Computed values

RbPdCr2O8 [No. 147] / r2SCAN / spacing between the uppermost valence band and the next one of like spin: 0.85 eV
La2RuPd3Ge4 [No. 115] / r2SCAN / G: 51.6 GPa / elastic modulus: 136 GPa / Poisson ratio: 0.32 / ρ_calc: 8.57 g/cm^3 / bulk modulus of elasticity: 125 GPa / universal elastic anisotropy index: 0.23
Rb2TlAgBr6 [No. 14] / r2SCAN+rVV10 / silver electric field gradient (Vzz): -1.93 ×10²¹ V/m² / EFG asymmetry (Ag): 0.60
SrHfO3 [No. 148] / r2SCAN / ratio of bulk modulus to shear modulus: 2.36 / longitudinal sound velocity: 5.33 km s⁻¹ / S-wave velocity VS: 2.78 km s⁻¹ / mean sound velocity vm: 3.11 km s⁻¹ / θ_Debye: 377 K / amorphous limit of the lattice thermal conductivity: 1.0 W/(m·K); vs experiment: SrHfO3 (orthorhombic perovskite, Pnma): longitudinal speed of sound 6118 m/s (ceramic, 298 K, 91% dense, ultrasonic pulse-echo), transverse speed of sound 3531 m/s (ceramic, 298 K, 91% dense, ultrasonic pulse-echo), Debye temperature 490 K (ceramic, from elastic constants, 91% dense, ultrasonic pulse-echo)
YSc3Ir4 [No. 123] / r2SCAN / plasma energy ħω_p: 4.86 eV / square root of the mean-square Fermi velocity: 7.47 ×10⁵ m/s / ρ0 × λ: 16.9 ×10⁻¹⁶ Ω m² / minimum plasma frequency: 4.09 eV / highest plasma frequency ωp in any direction: 6.11 eV / ρλ product along the best axis: 9.51 ×10⁻¹⁶ Ω m²
ScTi2Al [No. 63] / r2SCAN / plasma energy ħω_p: 1.69 eV / square root of the mean-square Fermi velocity: 1.68 ×10⁵ m/s / ρ0 × λ: 31.4 ×10⁻¹⁶ Ω m² / minimum plasma frequency: 1.62 eV / highest plasma frequency ωp in any direction: 1.76 eV / ρλ product along the best axis: 29.8 ×10⁻¹⁶ Ω m²
HfV6Ge6 [P6/mmm] / r2SCAN / imaginary part of the dielectric constant due to interband transitions at 3 eV: 16 / imaginary part of the dielectric constant due to interband transitions at 5 eV: 15
FeRhAu2 [No. 99] / r2SCAN / free-carrier plasma energy without interband screening: 5.71 eV / minimum unscreened ħω_p over polarizations: 5.65 eV / LSPR quality factor −ε′/ε″ (λ = 633 nm): 0.35 / solar-weighted absorptance of an optically thick sample: 32 % / luminous transmittance of a 10 nm thick film: 20 % / width of the photon-energy range with hyperbolic dispersion: 0.00 eV